[r²SCAN+rVV10] perovskite SrZrO₃:Ga,F (1 Ga_Zr + 1 F_O per 8 f.u.), most stable configuration found, fully relaxed, P1 symmetry, pseudocubic a ≤ b ≤ c (remark: this method missed its lab check; the cell is polar, so this may be a frozen ferroelectric's response): a-axis soft-mode frequency = 228 1/cm, frequency of the b-polarised soft phonon = 210 1/cm, frequency of the c-polarised soft phonon = 101 1/cm, Δε_soft/ε_ion along a = 0.10, fraction of the b-axis ionic permittivity due to the soft mode = 0.10, c-axis soft-mode contribution normalized to the c-axis ionic dielectric constant = 0.12
[r²SCAN+rVV10] perovskite BaTiO₃:La,Sc (4 La_Ba + 4 Sc_Ti per 8 f.u.), one SQS realization, cell and ions fully relaxed at 0 GPa, Cc, axes apc ≤ bpc ≤ cpc (remark: this method missed its lab check; the cell is polar, so this may be a frozen ferroelectric's response): a-axis soft-mode frequency = 146 1/cm, frequency of the b-polarised soft phonon = 146 1/cm, frequency of the c-polarised soft phonon = 81 1/cm, Δε_soft/ε_ion along a = 0.12, fraction of the b-axis ionic permittivity due to the soft mode = 0.12, c-axis soft-mode contribution normalized to the c-axis ionic dielectric constant = 0.10
[DFT-LDA] rutile TiO₂ codoped with 1 Nd_Ti and 1 Ta_Ti per 16 f.u., most stable configuration found, cell and ions fully relaxed, Cm symmetry, ideal rutile axes (a ≤ b) (remark: the same calculation in r2SCAN+rVV10 missed its lab check; the rutile cell is partly reconstructed; the rutile cell can't hold a distortion that may lower it; the cell is polar, so this may be a frozen ferroelectric's response; undoped rutile TiO2 comes out much too soft): a-axis soft-mode frequency = 38 1/cm, frequency of the b-polarised soft phonon = 38 1/cm, frequency of the c-polarised soft phonon = 63 1/cm, Δε_soft/ε_ion along a = 0.19, fraction of the b-axis ionic permittivity due to the soft mode = 0.19, c-axis soft-mode contribution normalized to the c-axis ionic dielectric constant = 0.43
[DFT (PBEsol)] Mg-substituted rocksalt SrO (2 Mg_Sr per 16-f.u. cell), monoclinic Cm, one special quasirandom structure, stress-free, pseudocubic axes a ≤ b ≤ c (remark: the same calculation in r2SCAN+rVV10 missed its lab check; the cell is polar, so this may be a frozen ferroelectric's response): a-axis soft-mode frequency = 42 1/cm, frequency of the b-polarised soft phonon = 213 1/cm, frequency of the c-polarised soft phonon = 213 1/cm, Δε_soft/ε_ion along a = 0.77, fraction of the b-axis ionic permittivity due to the soft mode = 0.12, c-axis soft-mode contribution normalized to the c-axis ionic dielectric constant = 0.12